Simulation summary

manganese(II) bromide, sheet, on the lattice of MnCl2 by PBEsol+U => electron affinity 3.3 eV